formula & space group & functional & remark & surface energy γ [J m-2] \\
\hline
Mn4Al3Si5(001) & P4mm & r2SCAN & - & 1.62 \\
Be15SiB2C6(112) & Imm2 & r2SCAN & may be polar & 2.09 \\